intermetallic TaRuCuPt₃ [R3m, #160]
functional: HSE03
remark: doubtful: it includes the strain energy of another functional's geometry
excess enthalpy over a mechanical mixture of F-43m TaRuCu₄ and F-43m TaRuPt₄: -49.65 meV per atom

intermetallic TaRuCu₂Pt₂ [Imm2, #44]
functional: HSE06 hybrid DFT
remark: doubtful: it includes the strain energy of another functional's geometry
excess enthalpy over a mechanical mixture of F-43m TaRuCu₄ and F-43m TaRuPt₄: -78.4 meV per atom